{"compound": "tetragonal BaBi2Pb", "space_group": "P4/mmm", "method": "r2SCAN+rVV10", "remark": "doubtful", "average band velocity magnitude at E_F [10⁵ m/s]": 6.375}
{"compound": "hexagonal BInP2", "space_group": "P-6m2", "method": "LDA (VWN)", "average band velocity magnitude at E_F [10⁵ m/s]": 3.002}